First-principles data

SiH₃Cl on Si-terminated C54 TiSi₂(111) with preadsorbed CH₃ (10.3 nm⁻²), slab area 1.36 × 10⁻¹⁴ cm² per cell by rev-vdW-DF2 (remark: the surface itself rearranges; the layer rearranges into a lower form than its reference; the layer has a lower arrangement that the search missed; may include a further rebuilding of the surface) => Si-H bond length of the adsorbed species 1.49 angstrom, Si-Cl bond length of the adsorbed species 2.08 angstrom
dimerized Ge(100)-(2×1) slab with one Ge–OH and one Ge–H bond per dimer (all Ge–OH on the same side of the row), loss peak (mostly the O-H stretch of OH bonded to Ge) in the infrared difference spectrum (after less before, reacting groups only, field normal to the surface, 20 cm-1 line width) of the step O-H* + Hf(NMe2)4 → O-Hf(NMe2)3* + HNMe2, computational cell 1.3 nm² in area by r2SCAN+rVV10 (remark: not checked against measurements; the product may have lower forms) => loss of infrared intensity per cell, expressed as that of a single line of equal height 31 km/mol
surface step Rh(acac)3* → Rh(CH₃C(O)CHC(CH₂)O)(acac)2* + H* on a slab of Rh(211) carrying 4.5 preadsorbed Si atoms per nm², 1.78 nm² cell, acac: acetylacetonate by optB88-vdW//rev-vdW-DF2 (remark: the same calculation in rev-vdW-DF2 missed its lab check on clean surfaces' barriers) => barrier height from the adsorbed reactant to the transition state 0.66 eV, TS energy vs. gas-phase reactant -2.19 eV, TS energy shift, covered minus clean surface, gas-referenced 0.17 eV
the aqueous cleavage of the Si-N bond of Si(CH3)(OH)2-NHSiH3 (a cluster model of SiCN) by HF2⁻ with NH4⁺, 3 further explicit waters, etchant at 1 mol/L, its parts already together, an alternative to the lowest path found, associative path by LC-ωPBE-D3(BJ)/SMD//B3LYP-D4 (remark: this method missed its lab check; ωB97M-V's Si-N barriers are far below those from measured etch rates) => ΔG‡ at 25 °C (maximum rise in G from the reactants or any prior minimum) 69.5 kJ mol⁻¹
the reaction N2H4* → NH2NH* + H* on Mo(110) precovered with 5.3 Cl per nm², 1.12 nm² cell by harmonic transition-state theory on r2SCAN+rVV10//rev-vdW-DF2 (remark: the same calculation in rev-vdW-DF2 missed its lab check on clean surfaces' barriers; the layer rearranges into a higher form than its reference, and a lower one may exist) => base-10 logarithm of the forward reaction rate constant in s⁻¹ at 200 °C 7.1, base-10 logarithm of the forward reaction rate constant in s⁻¹ at 300 °C 8.2, base-10 logarithm of the forward reaction rate constant in s⁻¹ at 400 °C 8.9, log10 k_b (s⁻¹ per site, unit coverages) at 300 °C -0.6
GeO₂ in non-crystalline form, reaction Ge-O + HBr → Ge-Br + H-O of one molecule with one Ge-O bond, a single 1.74 Å bond, picked for its low product energy, between the attacked Ge (bound to 4 O) and the leaving O (bound to 2 Ge, bond angle 136°) by r2SCAN on r2SCAN+rVV10 geometries (remark: not checked against measurements; a learned potential made the glass) => E(pre-reaction complex) − E(empty glass) − E(free molecule) -0.17 eV
interstitial Cl inside the layer in free-standing monolayer ZrNCl (β) by HSE06 (remark: the same atoms are lower as another defect; its charges may be different centres; a charge is only barely stable; such values missed their lab check) => charge-state transition level (2+/1+) referenced to the VBM 0.12 eV, charge-state transition level (2+/1+) under the CBM 2.77 eV, absolute (+2/+1) transition level (vacuum level = 0) -7.30 eV
HF attack on a WO₂(OH)-OWO₂OH cluster representing WO₃ with W–O bond rupture in aqueous medium, with 3 extra explicit water molecules and 1 M etchant, route where the new group first attaches to the metal by DLPNO-CCSD(T)/CBS//B3LYP-D4 plus ωB97M-V/SMD solvation (remark: this method missed its lab check; includes the metal's uptake of water; the metal may hold too few waters; forms with a further bridge, which can be much lower, were left out) => G_rel of the product complex (25 °C, reference: infinitely separated reactants) -24.2 kJ mol⁻¹
hydrogenated amorphous carbon with 36 atomic percent hydrogen (simulated as C₉₆H₅₄), reaction C=C + HBr → C(Br)-CH of one molecule with one C=C bond, at one 1.37 Å bond picked for a low product, with the attacked C bonded to 1 H and 2 C, and the double bond's other C to 3 C at angles of 108° and 127° to the bond by PBE0-D3(BJ) on r2SCAN+rVV10 geometries (remark: the same calculation in r2SCAN+rVV10 missed its lab check on reaction energies; the glass is a bond-switching model) => overall reaction energy from the free gas molecule and guest-free glass to the product (negative if downhill) -1.89 eV
sublimation Al2(C6H14NO)2(Me)4(s) → Al2(C6H14NO)2(Me)4(g) (C6H14NO has SMILES CC(C)N([O-])C(C)C), molecular solid, P-1, 1 f.u. per primitive cell by rev-vdW-DF2 (remark: this method missed its lab check on differences between like compounds; this functional's sublimation energies depend on the pseudopotentials) => E_sub (no ZPE or thermal corrections) 132.8 kJ mol⁻¹, molar sublimation enthalpy Δ_subH_m(298 K) 130.2 kJ mol⁻¹, rigid-molecule static sublimation energy (in-crystal molecular geometry) 134.4 kJ mol⁻¹, ΔE_intra (crystal conformation → relaxed gas-phase conformation) -1.6 kJ mol⁻¹
interstitial H near the Si(001)/HfO₂ interface, a-HfO₂, 0.6 Å from interface 2 (bottom Si(001) face against HfO₂), 1 O neighbours for q = +1, 1 Si neighbours for q = -1 by TASK (remark: one site in one model; shallow levels aren't counted) => stable charge state q for E_F = E_V (Si) 1 e, defect charge state with the Fermi level at the Si conduction band edge -1 e
Ba,Mo co-doped antipolar orthorhombic Pbca ZrO₂ with 3.12% Ba and 3.12% Mo on the cation sites, zero external stress, random alloy modelled by one Zr₃₀BaMoO₆₄ SQS by LDA (remark: not checked against measurements) => theoretical E_g (counting any defect levels) 1.55 eV
the reaction SiCl4* → SiCl3* + Cl* on Si-terminated NiSi2(111) precovered with 13.0 Si per nm², 1.15 nm² cell by harmonic transition-state theory on RPBE//rev-vdW-DF2 (remark: the surface itself rearranges; the saddle is mainly another motion than the bond's breaking) => log10 k_b (s⁻¹ per site, unit coverages) at 300 °C -3.9
Ru(dmbd)(CO)3 adsorbed on Al-terminated RuAl(100) precovered with 14.9 Al per nm², 1.61 nm² cell, dmbd: 2,3-dimethylbutadiene by rev-vdW-DF2 (remark: the surface itself rearranges; an adsorbed state may be short-lived; the layer is metastable) => net adsorbate charge (Bader partitioning of the electron density) -7.21 e, adsorbate-induced work function change -0.23 eV
amorphous In-Zn oxide (In:Zn = 1:2), O atom (bonded to 3 In at 2.10 to 2.13 Å), defect-free, quenched sample 3 by r2SCAN with semicore states (remark: such values missed their lab check; a learned potential made the glass) => ¹⁷O quadrupolar coupling constant C_Q -5.63 MHz
aluminum diffusion along the (11-24)[1-100] symmetric tilt grain boundary in hexagonal close-packed ruthenium by PBEsol (remark: the same calculation in r2SCAN missed its lab check) => activation energy for migration of the Al–vacancy pair on Ru sites along [1-100] 1.80 eV, activation energy for migration of the Al–vacancy pair on Ru sites along [22-4-3] 1.79 eV, Al interstitial/interstitialcy migration energy, [1-100] direction 2.36 eV, Al interstitial/interstitialcy migration energy, [22-4-3] direction 2.00 eV
cation-codoped polar orthorhombic HfO₂ containing Al (6.25% of cation sites) and Nb (6.25% of cation sites), (001) layer under equibiaxial strain of -2%, one Hf₂₈Al₂Nb₂O₆₄ special quasi-random cell, domain-wall-free polarization reversal through the tetragonal phase by r2SCAN+rVV10 (remark: this method missed its lab check; the tetragonal structure is distorted; real films switch at far lower fields) => homogeneous-switching coercive field from the path's steepest slope, forward 16.3 MV/cm, theoretical intrinsic coercivity from the steepest slope of the polarization-reversal path, backward 21.2 MV/cm
the reaction Si2Cl6* → 2 SiCl3* on Si-terminated PtSi(011) (axes b < a < c) precovered with 17.7 Pt per nm², 1.58 nm² cell by harmonic transition-state theory on optB88-vdW//rev-vdW-DF2 (remark: the same calculation in rev-vdW-DF2 missed its lab check on clean surfaces' barriers; a lower path, on which other bonds change too, may exist; only an estimate, as no saddle converged; may be too fast, as any rise to the separated fragments isn't counted) => base-10 logarithm of the forward reaction rate constant in s⁻¹ at 200 °C 7.3, base-10 logarithm of the forward reaction rate constant in s⁻¹ at 300 °C 8.3, base-10 logarithm of the forward reaction rate constant in s⁻¹ at 400 °C 9.0, log10 of the fraction of gas-phase collisions with the surface that lead to reaction at 300 °C -1.0
monoclinic ZrO2 in P21/c, Os on Zr's site, charge -2 by r2SCAN => q_Bader(O) for one atom 3.7 Å from the defect center -1.36 e, q_Bader(Zr) for one atom 3.9 Å from the defect center 2.60 e, q_Bader(O) for one atom 4.3 Å from the defect center -1.37 e, q_Bader(O) for one atom 4.6 Å from the defect center -1.36 e
formation of gas-phase BiF₅ from crystalline BiF₅, chain structure, space group I4/m, 1 formula unit per primitive cell by rev-vdW-DF2 (remark: this method missed its lab check on differences between like compounds; the crystal's bond lengths may be wrong, to judge by measurements) => Δ_subE_ZPE -2.8 kJ mol⁻¹
gas-phase ligand-exchange reaction Ga(C₂H₅)₃ + In(CH₃)₃ → Ga(C₂H₅)₂(CH₃) + In(C₂H₅)(CH₃)₂ by PBE0-D3(BJ)//ωB97X-D3(BJ) (remark: not checked against measurements) => ΔH_rxn at 298 K 0.7 kJ mol⁻¹
HfO₂, tetragonal, S.G. P42/nmc, cation sites 6.25% Al and 3.12% Mo, zero external stress, random alloy modelled by one Hf₂₉Al₂MoO₆₄ SQS by r2SCAN+rVV10 (remark: the tetragonal cell is distorted, and is tetragonal only on average) => cell volume normalized per cation site 33.21 Å3
hydroxylated α-cristobalite SiO₂(101) (single silanols, 4.9 OH/nm²), band of the Si-O stretch of O bonded to Hf and Si (mixed with the Hf-O stretch of O bonded to Hf and Si; one mode per cell) at the reacting site before the step O-HfCl3* + glycol → O-HfCl2(OCH2CH2OH)* + HCl (earlier: HfCl4 binds at O-H and loses Cl as HCl), computational cell 1.6 nm² in area by rev-vdW-DF2 (remark: not checked against measurements) => IR intensity per cell from the dynamic dipole normal to the surface 400 km/mol
a-InGaZnO (In:Ga:Zn = 2:3:1), Ga atom (bonded to 4 O; 3.80 Å from the defect) at an O vacancy (charge +2; the missing O was bonded to 4 In; nearest metals In at 2.0 Å, In at 2.3 Å, In at 2.3 Å, In at 2.4 Å and Ga at 3.8 Å) by LAK on r2SCAN geometries (remark: such values missed their lab check; a learned potential made the glass; includes a lasting rearrangement of the glass) => C_Q(⁷¹Ga) -10.5 MHz